Simulation summary

Boltzmann equation in the hybrid HSE06 gives wurtzite zinc monosulfide a share of the lattice thermal conductivity that is tunnelling between modes at 300 K by the Boltzmann equation in HSE06 of 0.20 %, a ratio of the best direction's lattice thermal conductivity to the worst's at 300 K by the Boltzmann equation in HSE06 of 1.03, a lattice thermal conductivity in HSE06 at 300 K in the worst direction of 35.5 W/(m K), a mean width of the phonons, as a share of their frequency, at 300 K by the Boltzmann equation in HSE06 of 1.92 % and a mean lattice thermal conductivity at 300 K by the Boltzmann equation in HSE06 of 35.85 W/(m K). When ZnS (cubic, F-43m) is measured, the thermal conductivity is 27 W/(m K) (single crystal, undoped).